First-principles data

Compound; Space group; Theory; Result
nickel metavanadate; #15; r²SCAN+U; "C44 31.7 GPa; C55 38.0 GPa; C66 50.0 GPa; C15 1.7 GPa; C25 -7.6 GPa; C35 -0.3 GPa"
Tl₂FePd₃S₆; #164; r2SCAN meta-GGA; max. atomic-sphere spin moment ms 2.08 Bohr magnetons
ScHfAg₄; #123; r2SCAN meta-GGA; "mean Bader atomic volume of scandium 11.3 Å³; mean Bader atomic volume of hafnium 15.2 Å³; mean Bader atomic volume of silver 21.1 Å³"
EuMn₇O₁₂; #204; r²SCAN+U; "Js 1.92 T; spin polarisation at the Fermi level 100 %"
PtC₆N₄H₁₂Cl₂; #2; r²SCAN+rVV10; energy separation between the two highest valence bands 0.04 eV
CaNpO₂(SeO₃)₂; #2; r²SCAN+U; magnitude of the Np spin magnetic moment with spin-orbit coupling 0.73 Bohr magnetons
Sc3IrO; Cmcm; r2SCAN meta-GGA; "N(EF) with SOC 0.65 per eV per atom; cohesive energy Ec including the spin-orbit interaction 6.03 eV atom⁻¹"
Ba₂MgAu₄Ga₃; #115; r2SCAN meta-GGA; "Ba 5d projected DOS at the Fermi level (states/eV per Ba atom) 0.93; Au 5d projected DOS at the Fermi level (states/eV per Au atom) 0.12; Ga 4s projected DOS at the Fermi level (states/eV per Ga atom) 0.071; Ga 4p projected DOS at the Fermi level (states/eV per Ga atom) 1.07"
Fe₂HfSb; #225; r2SCAN meta-GGA; magnitude of the Fe spin magnetic moment with spin-orbit coupling 1.69 Bohr magnetons
MgMn₂WO₆; #14; r²SCAN+U; "C44 80.7 GPa; C55 82.2 GPa; C66 74.3 GPa; C15 0.9 GPa; C25 2.7 GPa; C35 -4.3 GPa"
Re₅Co₂P₁₂; #58; r2SCAN meta-GGA; "mean Bader atomic volume of rhenium 14.4 Å³; mean Bader atomic volume of cobalt 9.7 Å³; mean Bader atomic volume of phosphorus 14.8 Å³"
Y5Sb4Te; I4/m; r²SCAN+rVV10; atomic volume 29 Å^3/atom
Sr₈BiSb₅; #82; r²SCAN+rVV10; "C11 71.0 GPa; C12 17.7 GPa; C13 17.5 GPa; C33 73.8 GPa; C44 14.4 GPa; C66 12.7 GPa"
NaEuTi₂O₆; #31; r2SCAN meta-GGA; "electron DOS effective mass 9.1 mₑ; 300 K effective density of conduction-band states NC 6.9e+20 per cm³; separation between the lowest conduction band and the next one of the same spin 0.00 eV; energy offset to the CBM of the other spin channel 2.11 eV; effective mass (holes) 7.1 mₑ; mh* (DOS) 5.0 mₑ"
RbAgOsCl₆; #1; r²SCAN+rVV10; "mean Bader atomic volume of rubidium 27.7 Å³; mean Bader atomic volume of silver 21.8 Å³; mean Bader atomic volume of osmium 13.8 Å³; mean Bader atomic volume of chlorine 29.0 Å³"
NaCoS₂; #164; r²SCAN shifted to the HSE06 gap; "refractive index n (λ → ∞) 2.84; optical permittivity ε_opt 8.09; n(589 nm) 3.27; Δn (long-wavelength limit) 0.496; birefringence value (Δn) at λ = 589 nm 0.694; E_onset (direct absorption, α = 1/μm) 2.60 eV"